Computed values

tetragonal Cd3MnTe4 [I-42m] | derived from displacements and Berry phases for the dielectric response (r2SCAN) | wavenumber of the lowest infrared-active vibration: 123 cm⁻¹
hexagonal Ba2Zn2Sb2O [P6_3/mmc] | DFT-r2SCAN | ρ: 5.95 g/cc | energy above the lowest-energy combination of other phases: -58 meV per atom | E_coh: 3.46 eV per atom